## gas-phase reaction NbCl4(OMe) → NbCl4 + OMe
CCSD(T)//PBE0-D3(BJ) results
remark: not checked against measurements
BDE at 298 K: 328.5 kJ mol⁻¹

## Ti(N(CH3)2)3Cp adsorbed on Si-terminated C54-TiSi2(111)
detailed balance with unit sticking on rev-vdW-DF2 results
remark: this method missed its lab check on binding energies
lg(k_des/s⁻¹) at T = 200 °C: 8.3
lg(k_des/s⁻¹) at T = 300 °C: 10.3
lg(k_des/s⁻¹) at T = 400 °C: 11.7

## gas-phase reaction Co(iPr-amd)2 + HF → CoF(iPr-amd) + HiPr-amd, iPr-amd: N,N'-diisopropylacetamidinato
transition-state theory on r2SCAN-D4//PBE0-D3(BJ) results
remark: not checked against measurements; the saddle lies below the separated products; the reactants first form a complex; the barrier from the reactants' complex may be much higher; at the collision or kT/h limit
log10 of the reaction frequency per molecule (s⁻¹) in 100 Pa of co-reactant at 200 °C: 6.9

## hafnium disilicide in #63, off-stoichiometric, +0.2 at.% Hf
RPBE + transition-state theory with r2SCAN vibrations results
remark: the same calculation in r2SCAN missed its lab check on diffusion in compounds; a lower path may exist
diffusion activation energy Q of Si along [010] for net transport, not tracer diffusion, at 300 °C: 1.64 eV
log₁₀(Db / cm² s⁻¹) for net Si transport at 100 °C (non-tracer): -25.0
log₁₀(Db / cm² s⁻¹) for net Si transport at 300 °C (non-tracer): -17.3
log₁₀(Db / cm² s⁻¹) for net Si transport at 400 °C (non-tracer): -15.2

## cubic Y2O3 in Ia-3, Pb on Y's site, on the 8a site with 6 O neighbours at a mean 2.28 Å
HSE06 results
remark: spin-orbit coupling matters here, and is left out; the host's gap may be too narrow; this method missed its lab check
transition level (+/-) above Ev: 2.60 eV
transition level (+/-) below Ec: 3.05 eV

## Σ25 (710)[001] symmetric tilt grain boundary in fcc Al
r2SCAN results
nearest-neighbor Al-Al distance (shortest): 2.49 Å

## amorphous In-Ga-Zn oxide (In:Ga:Zn = 2:1:1), Zn atom (neighbours O at 1.91, 1.93 and 1.99 Å; H at 1.66 Å; nearest metal Zn at 2.74 Å; 1.66 Å from the defect) at an O vacancy holding one H (charge -1; as H on metal; the missing O was bonded to 2 In and 2 Zn; nearest metals Zn at 1.5 Å, Zn at 2.1 Å, In at 2.5 Å, In at 2.5 Å and In at 2.9 Å)
r2SCAN results
remark: such values missed their lab check; a learned potential made the glass; it may ionize in a larger cell; metals trap two of the electrons, and in HSE06 such forms are almost never as stable as charge +1; includes a lasting rearrangement of the glass; the sign means little, as η is near 1
⁶⁷Zn C_Q: -6.4 MHz
EFG asymmetry parameter η: 0.96

## aqueous-phase scission of the silicon–oxygen bond in Si(OSiH3)2(OH)-OH (a molecular model for SiO2) by the F⁻ ion, 3 extra explicit H2O, [etchant] = 1 M, associative pathway
ωB97M-V/C-PCM//B3LYP-D4 results
remark: this method missed its lab check
complexation free energy at 25 °C (reactant complex minus separated reactants): 11.6 kJ mol⁻¹
G_rel of the 1st TS (forming Si–F bond, 25 °C, zero at separated reactants): 32.9 kJ mol⁻¹
relative Gibbs energy of the intermediate adduct (25 °C, separated reactants taken as zero): 18.9 kJ mol⁻¹
Gibbs free energy of TS2 (Si–O bond cleavage with 2 H transfers) relative to the separated reactants at 25 °C: 76.9 kJ mol⁻¹
Gibbs free energy of the product complex relative to the separated reactants at 25 °C: 23.3 kJ mol⁻¹

## AlH2(CH3)* → AlH(CH3)* + H* on the Al-terminated Al3Ta(110) surface
r2SCAN+rVV10//rev-vdW-DF2 results
remark: this method puts whole depositions too far uphill
surface reaction energy ΔE, each adsorbate in its own cell: 0.77 eV

## gold in #225, Pt substituting for Au at the unstable stacking fault for 1/6[11-2] slip on (111)
PBEsol on r2SCAN geometries results
remark: not checked against measurements
ΔE_seg (site adjacent to the fault plane, nearest position, negative = segregation favored): 0.063 eV
ΔE_seg (most favorable site near the fault, negative = segregation favored): 0.007 eV

## aminated monoclinic HfO2(001), with 3.8 bridging NH2 and 3.8 bridging OH per nm², reaction N-H* + Hf(NMe2)4 → N-Hf(NMe2)3* + HNMe2 (first ligand exchange), 1.06 nm² supercell
transition-state theory on rev-vdW-DF2//r2SCAN+rVV10 results
remark: r2SCAN+rVV10 missed its lab check on barriers
log10(k/s⁻¹) from the adsorbed state at 100 °C: 6.6
log10(k/s⁻¹) from the adsorbed state at 200 °C: 7.9
log10(k/s⁻¹) from the adsorbed state at 300 °C: 8.7
log10(k/s⁻¹) from the adsorbed state at 400 °C: 9.3

## otherwise clean Si(001)-2×1, with its top two layers of Ge, reaction Cl* + H* → HCl(g) (recombinative desorption) at the two atoms of one dimer (Ge-Cl and Ge-H), 2.36 nm² supercell
transition-state theory on r2SCAN+rVV10 results
remark: this method missed its lab check on barriers; the products lie above the transition state
log10 of the rate coefficient for crossing the barrier, in s⁻¹, at 400 °C: 1.2
log10 of the rate coefficient for crossing the barrier, in s⁻¹, at 600 °C: 4.0
log10 of the rate coefficient for crossing the barrier, in s⁻¹, at 800 °C: 5.7
log10 of the rate coefficient for crossing the barrier, in s⁻¹, at 1000 °C: 6.9

## Rh in Fm-3m, randomly placed Si atoms on Rh sites, 12.0 per 100 lattice sites, atoms at rest, averaged over directions
r2SCAN + Kubo-Greenwood on PBEsol geometries results
remark: not checked against measurements
residual (zero-temperature) resistivity: 45.2 micro-ohm cm
residual electrical resistivity normalized by defect concentration: 3.8 μΩ cm per % of sites

## intermediate formed when Hf(CH3O)4 undergoes gas-phase ligand exchange with AlH3 to yield HfH(CH3O)3 and AlH2(CH3O), spin multiplicity 1, containing both the breaking and the forming bonds
PW6B95-D3(BJ)//ωB97X-D3(BJ) results
remark: not checked against measurements
enthalpy at 298 K with respect to the infinitely separated reactants: -155.4 kJ mol⁻¹

## a-LaAlO3, reaction La-O + HF → La-F + H-O of one molecule with one La-O bond, for one 2.79 Å bond chosen for a low-energy transition state, attacked La bonded to 6 O, leaving O bonded to 4 La at 87°, 127° and 130° to that bond
r2SCAN+rVV10 results
remark: this method missed its lab check on reaction energies; a learned potential made the glass; other bonds change too; the search is unsure in glasses with a metal; the molecule falls apart with no barrier; the attacked bond doesn't fully break
energy change on reaction, starting from the free gas and the gas-free glass (negative when favoured): -2.11 eV

## the aqueous cleavage of the Si-O bond of Si(NHSiH3)(OSiH3)(OH)-OSiH3 (a cluster model of silicon oxynitride) by acid hydrolysis with H3O⁺, 3 further explicit waters, etchant at 1 mol/L, associative path
ωB97M-V/C-PCM//B3LYP-D4 results
remark: this method missed its lab check; in ωB97M-V/SMD it lies below a neighboring minimum, so is no barrier from that side
G_rel of the 2nd TS (H transfer, 25 °C, reference: reactants at infinite separation): 41.2 kJ mol⁻¹

## precomplex for the vapor-phase conversion of HfCl4 and Si(NH2)(OSiH3)3 into Hf(NHSi(OSiH3)3)Cl3 and HCl, singlet; second reactant: a molecular model of an amino group on oxide; surface modeled: silicon oxynitride
ωB97M-V//ωB97X-D3(BJ) results
remark: not checked against measurements
enthalpy at 298 K with respect to the infinitely separated reactants: -127.3 kJ mol⁻¹

## (111) facet of BaF2, reaction Ba(acac)2* → Ba vacancy + Ba(acac)2(g) at a top Ba atom (originally bonded to 7 F), 1.48 nm² supercell
rev-vdW-DF2//r2SCAN+rVV10 results
remark: not checked against measurements
desorption energy (E_des) of the etch product: 4.53 eV

## gaseous RuOI⁻, quintet, anion of: iodooxoruthenium
r2SCAN-D4//ωB97X-D3(BJ) results
remark: the singlet is spin-contaminated, so the true gap may differ much
ΔE_elec(singlet − quintet): 0.56 eV

## restructured a-InGaZnO4 with OH groups after adsorption of 3.4 HF molecules per nm², removal of one surface atom as ZnF2(g), 1.16 nm² supercell
r2SCAN+rVV10 results
remark: not checked against measurements; a rebuilt layer, which a real surface needn't reach; an upper bound; one patch of a glass that a learned potential made
lowest-energy removal cost among the sites examined, any ligands taken off the surface: 4.52 eV

## corundum-type gallium(III) oxide, substitutional Al on the Ga site (Al_Ga), direction-averaged, at a neutral defect density of 1e20 cm^-3
r2SCAN + T-matrix and Boltzmann transport results
remark: this method missed its lab check
lattice contribution to the thermal conductivity at 200 K: 27.0 W/m-K
lattice contribution to the thermal conductivity at 400 K: 11.5 W/m-K
lattice contribution to the thermal conductivity at 600 K: 7.43 W/m-K

## adsorbed CH3NH2 on Al-terminated RuAl(100)
rev-vdW-DF2 results
remark: this method missed its lab check on binding energies; the program warned about an electronic state
harmonic Gibbs free energy of adsorption at 10 Pa and 200 °C: 0.14 eV
harmonic Gibbs free energy of adsorption at 10 Pa and 300 °C: 0.38 eV
harmonic Gibbs free energy of adsorption at 10 Pa and 400 °C: 0.62 eV

## amorphous indium gallium zinc oxide with an atomic ratio of In:Ga:Zn = 4:2:3, O atom (bonded to 2 In, 1 Ga and 1 Zn; 3.19 Å from the defect) at an O vacancy (charge +2; the missing O was bonded to 2 In, 1 Ga and 1 Zn; nearest metals Zn at 1.8 Å, Ga at 2.5 Å, In at 2.6 Å, In at 2.7 Å and Zn at 3.5 Å)
r2SCAN results
remark: such values missed their lab check; a learned potential made the glass; the structure isn't a minimum in HSE06
electric quadrupole coupling constant C_Q of the O-17 nucleus: -1.54 MHz
EFG asymmetry parameter η: 0.42

## Hf0.5Zr0.5O2 (polar orthorhombic Pca2₁) doped with Gd on 6.25% of the cation sublattice and charge-balanced by vacancies on 1.56% of O sites, uniform switching through the tetragonal structure, (001) film, ε_biax = 0%, one quasirandom Hf15Zr15Gd2O63 cell
r2SCAN+rVV10 results
remark: 4f levels left out
volume per cation site (TS): 33.97 Å³
theoretical band gap (at the transition state): 4.14 eV